Calculated properties

Formula & Symmetry & Theory & Plasma energy [eV] & √⟨v_F²⟩ [×10⁵ m/s] & Interconnect figure of merit ρλ [×10⁻¹⁶ Ω m²] & Lowest Drude plasma frequency [eV] & Largest principal plasma frequency [eV] & ρλ along the most favorable axis [×10⁻¹⁶ Ω m²] \\
\hline
tetragonal TiFe2Ir & P4/mmm & DFT (r2SCAN) & 3.76 & 4.30 & 17.0 & 3.61 & 3.84 & 15.7 \\